Calculated properties

Calculations on an In atom (with a share of the trapped electrons; neighbours O at 2.16, 2.22, 2.22 and 2.29 Å; nearest metal Zn at 3.01 Å; 1.89 Å from the defect) at an O vacancy (charge 0; the missing O was bonded to 3 In and 1 Zn; nearest metals In at 1.9 Å, Zn at 1.9 Å, In at 2.1 Å, In at 3.2 Å and Zn at 3.5 Å) in a-In–Ga–Zn–O with cation ratio In:Ga:Zn = 3:2:1 with r2SCAN ΔSCF (remark: not checked against measurements; a learned potential made the glass; it may ionize in a larger cell) yield a XPS chemical shift ΔE_b of the In 3d level relative to its mean in the defect-free film of -0.57 eV.

With LAK with a full core hole on r2SCAN geometries, we obtain for an O atom (neighbours Ga at 1.88 Å (which has 4 O), Ga at 1.96 Å (5 O), Ga at 2.02 Å (5 O); 2.61 Å from the defect) at an O vacancy (charge +2; the missing O was bonded to 1 In and 2 Ga; nearest metals In at 1.8 Å, Ga at 2.2 Å, Ga at 2.5 Å, In at 3.2 Å and Ga at 3.5 Å) in a-In–Ga–Zn–O with cation ratio In:Ga:Zn = 1:4:1 (remark: such values missed their lab check; a learned potential made the glass; includes a lasting rearrangement of the glass) a shift in the O K-edge absorption threshold with respect to the same atom without the defect of 0.26 eV and an O K-edge absorption centroid shift relative to the same atom without the defect of -0.21 eV.

With RPBE, we obtain for a single Re adatom on Ni(111) (remark: the same calculation in r2SCAN+rVV10 missed its lab check on metal adatoms; functionals disagree on its spin) an energy change on adsorbing an isolated atom on the surface (negative if bound) of -3.640 eV.

Calculations on a F atom occupying an O lattice site next to a Hf atom occupying a Ge lattice site (FO–HfGe) in quartz-type GeO2 (charge 0, spin 1/2, about C1 symmetry, nucleus: O with 1 Ge at 1.73 Å and 1 Hf at 1.93 Å, 3.39 Å from the atom with the most spin) with HSE06 (remark: this charge is never the stable one) yield a N_p↑ − N_p↓ in the atom's PAW sphere of 0.008 electrons.

Calculations on the short-circuited Cr/BaTiO3/Cr heterostructure (tetragonal P4mm film, all layers (001)-oriented) (16 cation planes thick, ending in TiO2 below and BaO above, bcc Cr strained to fit the film, abrupt single-domain model, polarized away from the top interface) with PBEsol on r2SCAN+rVV10 geometries (remark: the same calculation in HSE06 missed its lab check; carriers spilled into the film in r2SCAN+rVV10, so barriers and fields reflect a pinned band edge, not the interface; electrons in the film probably pin an interface's barrier) yield an electron barrier Φ_e at the interface with negative bound polarization charge of -0.47 eV, a Schottky barrier for electrons Φ_Bn (P toward the contact) of -0.02 eV, a p-type Schottky barrier with polarisation pointing away from the interface of 2.30 eV and a depth of the valence-band maximum below the electrode Fermi level (P toward the interface) of 1.85 eV.

Calculations on Si3H8(ads) → SiH3SiHSiH3(ads) + H(ads) on iPr-amd-precovered (1.3 nm⁻²) Ni/Si-terminated NiSi(111) (1.54 nm² cell, iPr-amd: N,N'-diisopropylacetamidinate) with harmonic transition-state theory on RPBE//rev-vdW-DF2 (remark: an adsorbed state may be short-lived; only a state on top of the layer, and a chemisorbed one may have been missed; it may split as it lands; a lower path, on which other bonds change too, may exist; the reactant is unbound in this method, so this means little) yield a log10(k_f/s⁻¹) at 200 °C of 0.0, a log10(k_f/s⁻¹) at 300 °C of 2.0 and a log10(k_f/s⁻¹) at 400 °C of 3.4.

With r2SCAN+rVV10, we obtain for a C atom (in C6H14N; bonded to H, N and 2 C; one of 2 alike) of the adsorbed product of the step SiH3(NiPr2) → SiH3* + NiPr2* on bare Cu(111) (coverage 1.14 per nm²) (remark: the product may have lower forms) a C–H bond length of 1.12 Å, a C–N bond length of 1.49 Å, a C-C bond distance of 1.53 Å and a height h above the top non-H atom of the adsorbate-free slab of 2.6 Å.

With r2SCAN+rVV10//rev-vdW-DF2, we obtain for SiH3 adsorbed on Ru(0001) already carrying 11.8 F adatoms per square nanometre (supercell area of 1.02 nm²) (remark: the same calculation in rev-vdW-DF2 missed its lab check on clean surfaces; an adsorbed state may be short-lived) a formation energy with SiH4(g) and H2(g) as reference states of -0.96 eV and an adsorption energy penalty vs. the clean surface (positive = weaker binding) of 2.03 eV.

Calculations on a (100)-oriented freestanding β-Ga2O3 (C2/m) film 6 cation layers thick (2×1 surface cell of 35 Å² with 1 Sc on Ga sites in the second cation layer from the surface, unterminated, Miller indices referred to a 12.2 × 3.0 × 5.8 Å cell) with LDA on r2SCAN+rVV10 geometries (remark: not checked against measurements) yield a solution energy (taking up bixbyite Sc2O3 and giving off β-Ga2O3) of 0.285 eV per Sc and a vacuum-level step change ΔΔE_vac (doped minus undoped, dopant side minus opposite side) of -0.17 eV.

Calculations on an O atom (bonded to 4 Zn at 1.90 to 1.99 Å) in amorphous Ga-Zn mixed oxide with a molar Ga-to-Zn ratio of 1:1 (quenched sample no. 6, free of defects) with r2SCAN with semicore states (remark: such values missed their lab check; a learned potential made the glass) yield a ¹⁷O quadrupole coupling C_Q (eQV_zz/h) of -2.33 MHz.

With r2SCAN+rVV10, we obtain for polar orthorhombic ZrO2 (space group 29) with cation-site Ga at 6.25% and compensating O vacancies on 1.56% of the O sublattice ((001) film, -3% biaxial strain, Zr30Ga2O63 SQS cell, homogeneous polarization switching via the tetragonal phase) (remark: not checked against measurements) a ferroelectric switching barrier of 57.0 meV per formula unit, an energy difference between the reversed and initial states at fixed dopant positions of 39.9 meV per formula unit and a ½ΔP on switching, c-axis component of 54.3 μC cm⁻².

Calculations on an ordered monolayer of the thiol C12H26S (R-SH → RS* + ½ H2, R = dodecyl) on unmodified RuAl (110) surface (3.19 molecules/nm², 2 per cell) with BEEF-vdW on rev-vdW-DF2 geometries (remark: this kind of calculation missed its lab check; r2SCAN+rVV10's magnetism here may be an artefact; such changes were mostly too negative) yield a change in work function after coating (Δφ) of -1.08 eV.

With PBEsol ΔSCF on r2SCAN+rVV10 geometries, we obtain for a surface Y atom (bonded to 6 O, and to S of the adsorbate; 1.5 Å below the adsorbate-free surface's top heavy atom) beside reacted EtSH (split into C2H5S (on Y) and H (on O)) on hydroxylated bixbyite Y2O3(111) surface with 3.1 bridging OH groups per nm² (surface coverage 0.52 nm⁻²) (remark: its lab check passed, but had no case like this; its calibration, in a metal, may not carry over; other products may be lower; less sure for a transition metal in a compound) an Y 3d5/2 BE (vs. E_vac of the adsorbate-free surface, one-point calibration to experiment) of 160.42 eV.

Calculations on a Ca atom occupying a Ga lattice site next to a P atom occupying a N lattice site (CaGa–PN) in wurtzite GaN (N↑ − N↓ equivalent to 0 μB at q = +1 and 1 μB at q = 0, higher-lying local minimum at q = +1) with HISS + one-dimensional multiphonon theory with HSE06 coupling (remark: it has rearranged away from the named sites; a lower electronic state was found; one vibration describes it poorly; other routes probably dominate; such values missed their lab check badly, and real capture can be far faster) yield a hole trapping cross-section at 300 K, direct multiphonon mechanism, trap charge 0 before capture of 1.9e-22 cm².

With r2SCAN ΔSCF on r2SCAN+rVV10 geometries, we obtain for an N atom (bonded to 2 C and Si) of intact adsorbed SiMe2(NMe2)2 on clean InP(110) slab (surface coverage 0.68 nm⁻²) (remark: its lab check passed, but had no case like this) a N 1s BE (vs. E_vac of the adsorbate-free surface, one-point calibration to experiment) of 403.72 eV.

With HSE06 on r2SCAN geometries, we obtain for an In atom (bonded to 6 O; 3.92 Å from the defect) at an O vacancy (charge +2; the missing O was bonded to 3 Ga; nearest metals Ga at 2.1 Å, Ga at 2.3 Å, Ga at 2.7 Å, Ga at 2.7 Å and Ga at 3.8 Å) in amorphous In-Ga mixed oxide with a molar In-to-Ga ratio of 1:5 (remark: such values missed their lab check, which had only other elements; a learned potential made the glass) a C_Q(¹¹⁵In) of -217 MHz.

Calculations on Ru in an interstitial position (Ru_i) in ordered In0.5Al0.5P (space group P-4m2) with DD-RSH-CAM (remark: a lower state may be missing; this method missed its lab check on levels) yield a zero-phonon line energy E_ZPL for capture of an electron by the defect with charge +1 of 1.36 eV, a Franck-Condon shift d_FC for capture of an electron by a center of charge +1 of 0.30 eV, a ⟨ħω⟩ (e⁻ capture, initial q = +1) of 28 meV, a lower bound on the Huang–Rhys factor S for electron capture in charge state +1 of 10.6, a classical barrier height E_b for radiationless electron capture at defect charge +1 of 0.94 eV and a vertical emission energy for radiative electron capture by the +1 state of 1.06 eV.

With r2SCAN+rVV10, we obtain for the reaction O-TaCl4* + H2O → O-TaCl3(OH)* + HCl (co-reactant's ligand exchange; following O-H* + TaCl5 → O-TaCl4* + HCl; the grafted Ta is bonded to two O of the surface) on hydroxylated monoclinic HfO2(001), with 7.6 bridging OH per nm² (1.06 nm² cell) a change in zero-point energy from the adsorbed initial state to the transition state of -0.05 eV, a zero-point correction to E_TS − E(separated reactants) of 0.05 eV and a ZPE contribution to the adsorption energy of the intact reactant of 0.11 eV.

Calculations on polar orthorhombic (Pca21) ZrO2 with Sn on 6.25% of the cation sites ((111) film at +2% biaxial strain, one quasi-random Zr30Sn2O64 cell, uniform polarization reversal with oxygen crossing the cation planes, through Pbcm) with r2SCAN+rVV10 (remark: not checked against measurements) yield a ferroelectric switching barrier of 156.9 meV per formula unit, an energy difference between the reversed and initial states at fixed dopant positions of 5.8 meV per formula unit, a ½ΔP on switching, c-axis component of 74.2 μC cm⁻² and an OOP spontaneous polarization of 42.3 μC cm⁻².

Calculations on an O atom (bonded to 2 Ga and 2 Zn; 3.97 Å from the defect) at an O vacancy holding two H (charge +2; as one H on metal and a hydroxyl; the missing O was bonded to 3 Ga; nearest metals Ga at 1.9 Å, Ga at 2.0 Å, Ga at 2.1 Å, Zn at 3.0 Å and Ga at 3.1 Å) in amorphous Ga-Zn oxide (Ga:Zn = 5:1) with r²SCAN (remark: such values missed their lab check; a learned potential made the glass) yield a ¹⁷O quadrupole coupling C_Q (eQV_zz/h) of 1.92 MHz and an asymmetry parameter of the nuclear quadrupole interaction of 0.54.

Calculations on the reaction Al(N(CH3)2)F2* → AlF2* + N(CH3)2* on Al-terminated Ni2Al3(10-11) with optB88-vdW//rev-vdW-DF2 (remark: this method puts whole depositions too far uphill) yield a reaction energy for separately adsorbed reactants and products of 0.45 eV.

Calculations on CH2OH adsorbed on Mo(110) already carrying 5.3 Cl adatoms per square nanometre (supercell area of 1.12 nm²) with rev-vdW-DF2 (remark: the layer rearranges into a higher form than its reference, and a lower one may exist) yield a nearest-neighbour C_ads–Mo_surf distance of 2.26 Å, a nearest-neighbour O_ads–Mo_surf distance of 2.23 Å, an intra-adsorbate C–H bond length of 1.11 Å, an intra-adsorbate C–O bond length of 1.50 Å and an intra-adsorbate O–H bond length of 0.98 Å.

Calculations on antisite disorder in Al3Y (space group P63/mmc) (long-range order parameter 0.75, where 1 is ordered and 0 random) with PBEsol (remark: the lattice partly rebuilt itself on relaxing) yield a typical Y–Y nearest-neighbor distance of 3.73 Å, a typical nearest-neighbor distance from Y to Al of 2.97 Å and a typical Al–Al nearest-neighbor distance of 2.72 Å.

With HSE06 on r2SCAN geometries, we obtain for an O atom (neighbours Ga at 1.85 Å (which has 5 O), Ga at 1.91 Å (3 O), In at 2.12 Å (6 O); 2.61 Å from the defect) at an O vacancy holding one H (charge -1; as H on metal; the missing O was bonded to 2 Ga; nearest metals Ga at 1.4 Å, Ga at 1.7 Å, Ga at 2.6 Å, In at 2.9 Å and In at 3.5 Å) in amorphous In-Ga oxide (In:Ga = 1:2) (remark: such values missed their lab check; a learned potential made the glass; metals trap two of the electrons, and in HSE06 such forms are almost never as stable as charge +1) a ¹⁷O quadrupole coupling C_Q (eQV_zz/h) of 5.13 MHz and an asymmetry parameter of the nuclear quadrupole interaction of 0.34.